DFT results

rhombohedral gold (0001) [R-3m, #166] (14.3 Å film) was studied in optPBE-vdW, where its specific surface energy equals 0.88 J/m². In experiments on Au (Fm-3m), the mean surface energy is 1.41 J/m² (near melting point). orthorhombic GaAl4PAs4 (010) [Imm2, #44] (10.0 Å film) was studied in LDA, where its theoretical bandgap energy equals 0.87 eV. Within LDA, orthorhombic Ti3Ni (001) [Cmcm, #63] (4.1 Å film) is found to have a density of states within about 0.2 eV of the Fermi energy of 1.549 states/eV per atom. A germanium-for-gallium substitution (12-fold site) in tetragonal ZrIrGa5 [P4/mmm, #123] (1 in 20) was studied in HSE06, where its substitution energy equals 0.64 eV.